substitutional N on an O site near the amorphous SiO₂/amorphous InGaZnO₄ interface, 3.0 Å deep in a-InGaZnO₄, measured from interface 1 by HSE06 (remark: one site in one model; a metastable level; the glass itself may hold the carrier; includes a wider rearrangement of the stack; an unsure charge correction; its depth differs with its charge; this method missed its lab check) => +3/+2 trap level above the valence band edge of amorphous InGaZnO₄ 2.58 eV
monoclinic hafnium oxide, vanadium substitutional on hafnium, charge -2, spin 3/2, about C1 symmetry, nucleus: O with 3 Hf at 2.09 to 2.19 Å and 1 V at 2.20 Å, 2.2 Å from the atom with the most spin by r2SCAN on HSE06 geometries (remark: in a test radical the isotropic part was over 25% off the all-electron value) => ¹⁷O isotropic hyperfine coupling constant 0.07 MHz, anisotropic part b of the ¹⁷O hyperfine interaction (A∥ = a_iso + 2b) 0.30 MHz